{"formula": "ordered MoTe₁.₅Se₀.₅", "sg": "P-6m2", "case": "absolute temperature 300 K", "xc": "r2SCAN+rVV10", "median speed (heat carriers along the best direction) [km/s]": 2.0, "median lifetime (heat carriers along the best direction) [ps]": 38}
{"formula": "orthorhombic SiP2", "sg": "Pbam", "xc": "r2SCAN+rVV10", "nearest neighbours (Si–P) [Å]": 2.24, "nearest neighbours (P–P) [Å]": 2.26}
{"formula": "Rh₂LaO₆", "sg": "P-31m", "case": "absolute temperature 600 K", "xc": "r2SCAN", "cubic forces at classical thermal displacements percent of harmonic": 22, "four phonon percent of heat carrying phonons scattering": 13, "tunnelling percent of conductivity": 12}
{"formula": "ordered Na₀.₂₅Li₀.₇₅NH₂", "sg": "I-4", "xc": "r2SCAN", "energy above hull [meV/atom]": 0.0, "cohesive energy [eV/atom]": 3.26, "density [g/cm³]": 1.25}
{"formula": "NiP2O6", "sg": "C2/c", "xc": "r2SCAN+U and HSE06", "highest polar longitudinal frequency [cm-1]": 1352}
{"formula": "ordered Hg₀.₅Zn₀.₅Te", "sg": "Pmc2₁", "xc": "r2SCAN+rVV10", "non-polar reference's energy above the crystal [meV/atom]": 193}
{"formula": "Nb2Te3O11", "sg": "P21212", "xc": "r2SCAN", "largest electrons' part of the Pockels coefficient [pm/V]": 0.13}
{"formula": "Y₃LuO₆", "sg": "C2", "xc": "r2SCAN", "refractive indices for light polarised (along b)": 1.943, "refractive indices for light polarised (at θ = 57° from z and φ = 0° from x)": 1.944, "refractive indices for light polarised (at θ = 33° from z and φ = 180° from x)": 1.945}